DFT results

Q: What does WC give for Zn4SiGeO8 (space group F-43m)?
A: The direction-averaged hole mass mh (harmonic mean) is 1.162 m_e.

Q: What does HSE06 give for Cs2Rb2BeAsP (space group R3m)?
A: The calculated bandgap energy is 1.41 eV.

Q: What does LDA give for SiGe8C (space group R3m)?
A: The N(E) within ~0.2 eV of EF is 0.071 states/eV per atom.

Q: What does HSE06 give for Sc2InAlN4 (space group Pm) (-1% uniaxial strain along [010])?
A: The calculated direct gap Eg,dir is 3.174 eV.

Q: What does PBEsol+D3 give for Cs4Ca2Te3S (space group Cm) (+4.5% shear strain between [001] and [010])?
A: The calculated bandgap energy is 2.12 eV.

Q: What does PBEsol give for CsRbK2Au2Sb2 (space group Pm) (-0.5% biaxial strain in the (001) plane) (remark: doubtful)?
A: The static relative permittivity is 13.6.

Task: estimate the TPSS result for Sr2AuSb (space group Fm-3m).
Answer: average volume per atom 30.7 Å^3/atom

Task: estimate the r²SCAN+D3(BJ) result for Na2YGaS4 (space group I-4) (remark: doubtful: it relaxed to a cell whose proportions differ from the given one's by over 8%).
Answer: calculated bandgap energy 3.31 eV

Q: What does PBEsol give for TaRh7 (space group Fm-3m)?
A: The bulk resistivity at room temperature is 11.4 μΩ·cm.

Task: estimate the LAK result for TaVAl (space group Imma).
Answer: calculated bandgap energy 0.00 eV

Q: What does PET-MAD-S 1.6+D3(BJ) (machine-learned potential) give for Cd4HgSTe4 (space group R3m)?
A: The average volume per atom is 32.6 Å^3/atom.

Q: What does mBJ give for CuAgB2S2Se2 (space group C2) (-0.8% biaxial strain in the (010) plane)?
A: The calculated bandgap energy is 2.24 eV.

Q: What does PBEsol give for Au2AgZn (space group Cmmm) (remark: without LO-TO splitting)?
A: The maximum zone-center phonon frequency (no LO-TO splitting) is 193 cm-1.

Q: What does PBEsol give for Ta6PtSn (space group Pm-3)?
A: The minimum optical phonon frequency ω_min at the Γ point (imaginary modes negative) is 52.55 cm-1.

Task: estimate the MS-PBEl result for RaNaSF (space group P4/nmm).
Answer: direction-averaged hole mass mh (harmonic mean) 1.244 m_e

Task: estimate the r²SCAN+SOC result for TiVCo2P2 (space group P-4m2).
Answer: net spin moment 0.17 μ_B/atom

Task: estimate the LDA result for AgAl5 (space group P-3m1).
Answer: calculated bandgap energy 0.00 eV

Task: estimate the r2SCAN result for Ta2Pt2In (space group I4/mmm).
Answer: N(E) within ~0.2 eV of EF 0.381 states/eV per atom, Drude ħω_p (rms average over x, y and z) 4.595 eV, basal-plane Drude plasma energy ħω_p 5.130 eV, intraband plasma energy for polarisation parallel to the c axis 3.270 eV, ρ0λ averaged over transport directions 16.02 10⁻¹⁶ Ω m² and (ρλ)_ab 12.82 10⁻¹⁶ Ω m²

Task: estimate the HSE12s result for Pd5Sn (space group C2/m) (+3% biaxial strain in the (010) plane, other dimensions held).
Answer: N(E) within ~0.2 eV of EF 0.367 states/eV per atom, ΔE vs. the undeformed cell 26.71 meV atom⁻¹ and avg. in-plane stress (+ = tension) 8.444 GPa

Task: estimate the r2SCAN result for Fe4Ga4SiGe (space group C2/m) (remark: not the ground state; doubtful: the reference from which the result counts may be unsound).
Answer: alloy formation enthalpy from the P-3m1 parent compounds Fe2Ga2Ge and Fe2Ga2Si -47.36 meV atom⁻¹

Q: What does MACE-MPA-0 (machine-learned potential) give for V8Pt (space group I4/mmm)?
A: The average volume per atom is 13.6 Å^3/atom.

Q: What does r2SCAN give for CaMgGe (space group P4/nmm)?
A: The cell parameter a is 4.400 Å, the unit-cell parameter c is 7.310 Å, the mass density is 3.215 g/cm³ and the mean distance to the closest neighbouring atom is 2.881 Å.

Task: estimate the LAK result for VPt (space group P4/mmm) (+2% biaxial strain in the (001) plane).
Answer: calculated bandgap energy 0.00 eV

Q: What does SCAN+rVV10 give for RuPd5 (space group P-62m) (+3% uniaxial strain along [11-20])?
A: The average volume per atom is 14.6 Å^3/atom.